First-principles data

When Br6Ca2Pu (R-3, rhombohedral) is calculated with r2SCAN+rVV10, the site moments (Pu) is 5.54 μB.
We ran r2SCAN on IrNiPt2 (Cmmm, orthorhombic) and found that its site moments (Ni) is 1.09 μB, its site moments (Ir) is 0.21 μB and its site moments (Pt) is 0.16 μB.
We ran r2SCAN+U on F6NpZn (Fm-3m, cubic) and found that its site moments (Np) is 2.58 μB.
Experimentally, La2MnNiO6 (double perovskite) has an ordered moment of 1.9 μB (ceramic, for Ni, neutron diffraction) and an ordered moment of 3 μB (ceramic, for Mn, neutron diffraction). We ran r2SCAN+U on monoclinic La2MnNiO6 and found that its site moments (Ni) is 1.64 μB and its site moments (Mn) is 2.73 μB.
When SSeV (R-3m, rhombohedral) is calculated with r2SCAN+rVV10, the site moments (V) is 1.11 μB, the site moments (Se) is -0.15 μB and the site moments (S) is -0.08 μB.
We ran r2SCAN on Co6PtY12 (Im-3, cubic) and found that its site moments (Y) is 0.14 μB, its site moments (Co) is -0.92 μB and its site moments (Pt) is 0.05 μB.
We ran r2SCAN on GaMn5S8 (F-43m, cubic) and found that its site moments (Ga) is 0.05 μB.
We ran r2SCAN on Co2NiIr (I-4m2) and found that its site moments (Ni) is 0.79 μB and its site moments (Ir) is 0.91 μB.
We ran r2SCAN on Fe4NbP2 (P42/mnm, tetragonal) and found that its site moments (Nb) is 0.08 μB, its site moments (Fe) is 2.26 μB and its site moments (P) is -0.06 μB.
We ran r2SCAN on GdS6Y3 (P21/m, monoclinic) and found that its site moments (Gd) is 6.99 μB.
When BMnO4Pb (Pnma, orthorhombic) is calculated with r2SCAN+U, the site moments (Mn) is 3.33 μB.
When FeNi5Pd12 (Cmmm, orthorhombic) is calculated with r2SCAN, the site moments (Fe) is 3.49 μB.
When Fe5GaGe2 (I4/mmm, tetragonal) is calculated with r2SCAN, the site moments (Ga) is -0.06 μB and the site moments (Ge) is -0.06 μB.
When C40 VSi2 (P6422) is calculated with r2SCAN, the site moments (V) is 0.18 μB.
We ran r2SCAN+U on CsI6PuY (P312, trigonal) and found that its site moments (Y) is 0.05 μB and its site moments (Pu) is 5.62 μB.
When AuPd2Pt9 (P4/mmm, tetragonal) is calculated with r2SCAN, the site moments (Pd) is 0.21 μB.
When CGeY3 (Pnma, orthorhombic) is calculated with r2SCAN, the site moments (Ge) is -0.04 μB and the site moments (C) is -0.07 μB.
We ran r2SCAN on EuRu4Sb12 (Im-3, cubic) and found that its site moments (Eu) is 6.87 μB and its site moments (Ru) is -0.08 μB.
We ran r2SCAN on CoNi14Rh (Amm2, orthorhombic) and found that its site moments (Co) is 2.06 μB and its site moments (Rh) is 0.78 μB.
We ran r2SCAN on CePu2O6 (P-3m1) and found that its site moments (Ce) is 0.07 μB and its site moments (Pu) is 3.64 μB.
We ran r2SCAN on SiV3Zr2 (P63/mmc, hexagonal) and found that its site moments (Zr) is -0.04 μB.
When Ca2CuRuO6 (C2) is calculated with r2SCAN+U, the site moments (Cu) is -0.86 μB and the site moments (Ru) is 1.34 μB.
We ran r2SCAN on ScTiAu6 (Pmm2) and found that its site moments (Ti) is 0.49 μB.
When AmCl6Cs2 (I4/mmm, tetragonal) is calculated with r2SCAN+rVV10, the site moments (Am) is 5.07 μB.
When RbK2Gd(PO4)2 (P-3m1) is calculated with r2SCAN, the site moments (Gd) is 6.85 μB.
We ran r2SCAN on Ge2MnNi9 (P4/mmm, tetragonal) and found that its site moments (Mn) is 3.59 μB.
When RhRu2V5 (I4/mmm, tetragonal) is calculated with r2SCAN, the site moments (Ru) is -0.29 μB and the site moments (Rh) is 0.30 μB.
We ran r2SCAN on AgF6Si (P-1, triclinic) and found that its site moments (Ag) is 0.62 μB.
We ran r2SCAN on Au3C6CoKN6 (P312, trigonal) and found that its site moments (Co) is 2.62 μB.
When I6PaV (P-31m, trigonal) is calculated with r2SCAN+U+rVV10, the site moments (Pa) is 1.07 μB and the site moments (V) is 2.65 μB.
When Cs3LiPu2Cl9 (P-3m1) is calculated with r2SCAN+rVV10, the site moments (Pu) is 5.03 μB.
When F6FrTiV (Imma, orthorhombic) is calculated with r2SCAN+U, the site moments (Ti) is 0.75 μB and the site moments (V) is 2.24 μB.